Cd4Zn2Se2Te3S (P1), biaxially strained by +2% in the (100) plane by DFT (PBEsol) → V/N 29 Å^3/atom
MgCu2Sn (Fm-3m) by mBEEF → E_form -0.1 eV/atom
Hf3TiCN3 (P4mm) by DFT (r2SCAN) → mean density of states in a window of roughly ±0.2 eV centred on EF 0.312 states/eV per atom
CsRb2WO3F3 (R3) by DFT (r2SCAN) → orientationally averaged electronic relative permittivity εr,∞ 2.483, long-wavelength refractive index n∞ averaged over polarisation directions 1.576, linear birefringence (e-ray index minus o-ray index) -0.049